Calculated properties

| formula | space group | system | functional | remark | result |
|---|---|---|---|---|---|
| Cs3SO4F | P-43m | neutral H interstitial, 36-atom cell | BLYP | - | total spin moment per cell 1 Bohr magnetons |
| Sr4ZnIn3 | P4/mmm | (110) surface, 5.6 Å film | GGA-PBEsol | - | work function 2.76 eV |
| B1 Mg2 Pd2 Pt4 | I4/mmm, #139 | - | PET-OMAD-S (machine-learned potential) | - | lowest ω_opt(Γ) (< 0 if imaginary) 63.22 cm^-1 |
| YNiAl5 | P4/mmm | - | HSE | - | formation energy -0.51 eV per atom |
| As2 Ga2 In5 P5 | Imm2, #44 | Te replacing As (Te(As)) (next to 4 In), 1/4 substitution | r2SCAN-L | doubtful: it includes the strain energy of another functional's geometry | substitutional energy 0.93 eV |
| Ba1 Li1 Pd1 Zn1 | R3m, #160 | - | GGA-PBEsol | - | N(E) within ~0.4 eV of EF 0.562 states/eV per atom |
| Au7Ag3 | C2/m | - | r²SCAN | - | formation energy -0.06 eV per atom |
| In2 La1 Mg6 | P4/mmm, #123 | Ga replacing In (Ga(In)), 1/8 substitution | r²SCAN | - | lattice constant a 4.597 Å; cell length c 10.46 Å; average nearest-neighbor distance at the 5-coordinate dopant site 2.753 Å; relative change in volume per atom -1.109 % |
| Pd3 Pt1 W2 | Pmm2, #25 | (110)-oriented surface, 4.5-Å-thick slab | HSE | - | N(E) within ~0.2 eV of EF 0.538 states/eV per atom |
| Cu1 P1 Y1 | P-6m2, #187 | (11-20)-oriented surface, 11.7-Å-thick slab | HISS | - | calculated bandgap 0.00 eV |
| At1 Ca2 Sb1 | R-3m, #166 | - | PBEsol0 | - | calculated largest energy gap near the Fermi level 2.251 eV; calculated energy gap between occupied and unoccupied states 2.251 eV |
| Cu3 Sr1 | P63/mmc, #194 | (10-10)-oriented surface, 10.8-Å-thick slab | HISS | - | calculated bandgap 0.00 eV |
| Cu1 P2 Zr1 | P4/nmm, #129 | (100)-oriented surface, 3.6-Å-thick slab | r²SCAN | - | calculated bandgap 0.00 eV |
| Nb1 O4 V1 | Pbcn, #60 | (010)-oriented surface, 5.7-Å-thick slab | WC | - | N(E) within ~0.2 eV of EF 0.319 states/eV per atom; spin polarisation near the Fermi level 97.20 %; maximum spin magnetic moment on a single atom 1.694 Bohr magnetons |
| Cs4FeO3 | P-1 | neutral O vacancy (7-fold site), 32-atom cell | r²SCAN | doubtful: the moment doesn't fit the electron count, so bands are partly filled on this k-mesh | total spin moment per cell 14.17 Bohr magnetons; maximum spin magnetic moment on a single atom 3.256 Bohr magnetons |
| keatite (SiO2) | P43212 | Se substituting for Si (site 1 of 2), 1 in 12 | r²SCAN | doubtful | cell length c 8.918 Å; relative change in volume per atom -4.819 % |
| ordered In0.5Ga0.5Te | P3m1, #156 | atomically thin sheet, N = 2 layers | r2SCAN+D3(BJ) | - | cleavage energy 0.24 J/m^2 |
| ordered Mg0.375Cd0.375Zn0.25O | Amm2, #38 | neutral missing Cd atom (V(Cd)) (site 1 of 2), supercell size: 32 atoms | GGA-PBEsol | doubtful | total spin moment per cell 0.341 Bohr magnetons; maximum spin magnetic moment on a single atom 0.035 Bohr magnetons |
| Pb3 S1 Zr5 | P63/mcm, #193 | P replacing S (P(S)), 1/4 substitution | GGA-PBEsol | - | substitutional energy 0.50 eV |
| Au1 Ba1 Ge1 In2 | I4mm, #107 | (100)-oriented surface, 7.0-Å-thick slab | HSE | - | N(E) within ~0.2 eV of EF 0.350 states/eV per atom |
| Hf3PtS8 | - | sheet | GGA-PBEsol | - | EA 5.01 eV |
| ZrVSe4 | P2/m | As substituting for Se (next to 1 V and 2 Zr), 12.5% As | r2SCAN+D3(BJ) | - | N(E) within ~0.4 eV of EF 0.405 states/eV per atom; spin polarisation near the Fermi level 50.87 %; total spin moment per cell 1.446 Bohr magnetons; maximum spin magnetic moment on a single atom 1.469 Bohr magnetons |
| RhPd14Ag | Amm2 | neutral Ag-on-Pd antisite (site 3 of 7), 48-atom cell | GGA-PBEsol | - | N(E) within ~0.4 eV of EF 1.615 states/eV per atom; spin polarisation near the Fermi level -2.88 %; total spin moment per cell 3.305 Bohr magnetons; maximum spin magnetic moment on a single atom 0.245 Bohr magnetons |
| Ba3 Ge4 | Immm, #71 | (100)-oriented surface, 8.5-Å-thick slab | HSE | - | N(E) within ~0.2 eV of EF 0.231 states/eV per atom |
| As5 B6 Sb1 | Pm, #6 | neutral missing As atom (V(As)) (site 1 of 5), vs. pure elements, 48 atoms/cell | r²SCAN | - | defect formation enthalpy ΔHf 5.72 eV |
| Cd6 Sr1 Zn4 | P-6m2, #187 | - | MS-B86bl | - | average volume per atom 21.0 Å³ per atom |
| Sr3Cu2Zn2Sb4 | P-3m1 | Li substituting for Zn, 1 in 6 | r²SCAN | - | calculated energy gap between occupied and unoccupied states 0.000 eV |
| Pb3 S4 Sr1 | Cmmm, #65 | - | r²SCAN | - | lattice constant a 8.485 Å; b-axis length 11.99 Å; cell length c 4.240 Å |
| Al1 Au4 Ti3 | I4/mmm, #139 | (100)-oriented surface, 11.0-Å-thick slab | GGA-PBEsol | - | surface energy 1.56 J/m^2 |
| Al6 Co1 Ni1 | P-6m2, #187 | Pt replacing Ni (Pt(Ni)), 1/4 substitution | GGA-PBEsol | - | substitutional energy -0.82 eV |
| Mg2YAu | F-43m | neutral Y vacancy, 32-atom cell | GGA-PBEsol | - | N(E) within ~0.4 eV of EF 0.600 states/eV per atom |
| VSnO2 | R-3m | (11-20) surface, 6.1 Å film | r²SCAN | doubtful | surface energy 0.80 J/m^2 |